First-principles data

At the r2SCAN with HSE06 band edges level, a F-for-O substitution (F_O) in Ag10Si4O13 (P-1, triclinic) (chemical potentials from equilibrium with the compound's decomposition products, position 2i, (x, y, z) = (0.02, 0.79, 0.12)) shows a formation energy with Fermi level in mid gap of 0.71 eV.
At the r2SCAN with HSE06 band edges level, Be on B's site in Ag2GaBS4 (I-4) (in the growth that favours it most) shows a formation energy with Fermi level in mid gap of -0.18 eV.
At the r2SCAN with HSE06 band edges level, a Eu-for-Sm substitution (Eu_Sm) in SmBO3 (samarium borate) (P-1, triclinic) (Wyckoff 2i, x = 0.44, y = 0.22, z = 0.81, growth conditions giving the defect its lowest formation energy) shows a formation energy with Fermi level in mid gap of 0.03 eV.
According to r2SCAN with HSE06 band edges, S on Ga's site in CaGa2S4 (Fddd) (site 32h at 0.12 0.26 0.75, in the growth that favours it most) has a formation energy with Fermi level in mid gap of 2.17 eV.
According to r2SCAN+rVV10 with HSE06 band edges, a K-for-Ba substitution (K_Ba) in Ba2SiSe4 (P21/m, monoclinic) (Wyckoff position 2e (0.3, 0.25, 0.58), at the chemical potential limit most favorable to the defect) (remark: further charges may be stable) has a formation energy with Fermi level in mid gap of -0.60 eV.
At the r2SCAN with HSE06 band edges level, a N-for-Sb substitution (N_Sb) in half-Heusler RuVSb (at the chemical potential limit most favorable to the defect) shows a formation energy with Fermi level in mid gap of 6.26 eV.
At the r2SCAN with HSE06 band edges level, a Mg-for-Sc substitution (Mg_Sc) in Sc2(CN2)3 (scandium carbodiimide) (R-3c, rhombohedral) (at the chemical potentials of the host's decomposition phases) (remark: further charges may be stable) shows a formation energy with Fermi level in mid gap of 0.85 eV.
At the r2SCAN with HSE06 band edges level, a Si-for-Al substitution (Si_Al) in TiFeIrAl intermetallic (F-43m, cubic) (at the chemical potential limit most favorable to the defect) shows a formation energy with Fermi level in mid gap of 0.54 eV.
According to r2SCAN with HSE06 band edges, a Ce-for-Zn substitution (Ce_Zn) in ordered Mg0.125Zn0.875Se (F-43m, cubic) (Wyckoff position 4b at (0.5, 0.5, 0.5), most favourable chemical potential limit for the defect) (remark: further charges may be stable) has a formation energy with Fermi level in mid gap of 1.36 eV.
According to r2SCAN+rVV10 with HSE06 band edges, a Ta-for-W substitution (Ta_W) in 2H-tungsten disulphide (P63/mmc, hexagonal) (at the chemical potential limit most favorable to the defect) has a formation energy with Fermi level in mid gap of -0.57 eV.
According to r2SCAN with HSE06 band edges, a native Ca interstitial (Ca_i) in wollastonite-type calcium metagermanate (at the chemical potential limit most favorable to the defect) (remark: further charges may be stable) has a formation energy with Fermi level in mid gap of 1.00 eV.
According to r2SCAN with HSE06 band edges, an Al-for-Si substitution (Al_Si) in gittinsite (ZrCaSi2O7) (at the chemical potential limit most favorable to the defect) has a formation energy with Fermi level in mid gap of 0.29 eV.